Calculated properties

Tb2O2S in P-3m1, holes by r2SCAN + SOC => (PF/τ)_max (300 K) 11 ×10¹⁰ W/(m K² s), (PF/τ)_max (600 K) 27 ×10¹⁰ W/(m K² s), (PF/τ)_max (900 K) 42 ×10¹⁰ W/(m K² s)